First-principles data

| crystal | symmetry | case | functional | result |
|---|---|---|---|---|
| Sr2TiO3F2 | P4/nmm | (100) surface, 9.4 Å film | r2SCAN+D3(BJ) | electron affinity (EA) 2.5 eV |
| Ca4RhAg3 | R-3m | - | HSEsol | mean density of states in a window of roughly ±0.2 eV centred on E<sub>F</sub> 0.348 states/eV per atom |